Calculations on the initial uptake of MoO2Cl2 after the inhibitor (dimethylamino)trimethylsilane (100 Pa; a layer with a one-molecule gap in each cell wherever it stays) on bare Mo(110) vs. a-HfO2 (6.7 OH/nm²) (precursor at 10 Pa) with transition-state theory on rev-vdW-DF2//r2SCAN+rVV10 (no better than guessing on published processes) (remark: this method missed its lab check on sticking probabilities; first steps on ideal surfaces, not a film's selectivity; one patch of a glass that a learned potential made; this approach missed its lab check on selectivity; uptake on Mo(110) may be too high) yield a log10 of the uptake rate on Mo(110) over that on HfO2 (250 °C) of 0.6.